| crystal | symmetry | case | method | remark | energy of formation [eV] |
|---|---|---|---|---|---|
| Pt4CuAl7 | R3m | neutral O interstitial, 48-atom cell, from the pure elements | BEEF-vdW | doubtful: it includes the strain energy of another functional's geometry | -1.41 |
| Nb$_{13}$Rh$_3$ | Amm2, No. 38 | neutral point defect Rh$_{\mathrm{Nb}}$ (site 1 of 7), 32-atom cell, Nb-rich | PBEsol | - | 0.56 |